r2SCAN+SOC gives hole transport in monoclinic Ba₂BiTaO₆ a max. power factor/τ (T = 300 K) of 10 ×10¹⁰ W/(m K² s), a max. power factor/τ (T = 600 K) of 30 ×10¹⁰ W/(m K² s) and a max. power factor/τ (T = 900 K) of 53 ×10¹⁰ W/(m K² s).

HSE06+SOC predicts that hole transport in SnNb₂O₆ (space group R3) has a max. power factor/τ (T = 300 K) of 16 ×10¹⁰ W/(m K² s), a max. power factor/τ (T = 600 K) of 14 ×10¹⁰ W/(m K² s) and a max. power factor/τ (T = 900 K) of 11 ×10¹⁰ W/(m K² s).

r2SCAN+SOC gives hole transport in CsLaZnTe₃ (space group Cmcm) a max. power factor/τ (T = 300 K) of 6.0 ×10¹⁰ W/(m K² s), a max. power factor/τ (T = 600 K) of 14 ×10¹⁰ W/(m K² s) and a max. power factor/τ (T = 900 K) of 20 ×10¹⁰ W/(m K² s).

HSE06+SOC gives hole transport in AgMg₂AlSe₄ (space group I4̄2m) a max. power factor/τ (T = 300 K) of 25 ×10¹⁰ W/(m K² s), a max. power factor/τ (T = 600 K) of 33 ×10¹⁰ W/(m K² s) and a max. power factor/τ (T = 900 K) of 36 ×10¹⁰ W/(m K² s).

r2SCAN+SOC gives holes in MgHg3Se4 (space group I-42m) (remark: The undoped crystal's own electrons and holes change the coefficient by 10 μV/K or more up to 10¹⁹ per cm³ at 600 K and up to 10²⁰ at 900 K, and the second set's often at heavier doping and lower temperature too. Those values, of which some even have their sign reversed, hang on the gap, and on giving electrons and holes the same relaxation time. r2SCAN usually makes a gap too narrow. HSE06 gives these bands a gap of 0.69 eV) a max. power factor/τ (T = 300 K) of 8.9 ×10¹⁰ W/(m K² s), a max. power factor/τ (T = 600 K) of 31 ×10¹⁰ W/(m K² s) and a max. power factor/τ (T = 900 K) of 54 ×10¹⁰ W/(m K² s).

HSE06+SOC predicts that CB electrons in SrSbSe₂F (space group P4/nmm) has a (S²σ/τ)_max at T = 300 K subject to abs(S) ≥ 100 μV/K of 10 ×10¹⁰ W/(m K² s) and a (S²σ/τ)_max at T = 600 K subject to abs(S) ≥ 100 μV/K of 72 ×10¹⁰ W/(m K² s).

r2SCAN+SOC gives hole transport in K2NiF4-type Ba₂SnO₄ a max. power factor/τ (T = 300 K) of 27 ×10¹⁰ W/(m K² s), a max. power factor/τ (T = 600 K) of 37 ×10¹⁰ W/(m K² s) and a max. power factor/τ (T = 900 K) of 42 ×10¹⁰ W/(m K² s).

r2SCAN+SOC gives CB electrons in AgAsF₆ (space group R3̄) a max. power factor/τ (T = 300 K) of 3.3 ×10¹⁰ W/(m K² s), a max. power factor/τ (T = 600 K) of 9.2 ×10¹⁰ W/(m K² s) and a max. power factor/τ (T = 900 K) of 17 ×10¹⁰ W/(m K² s).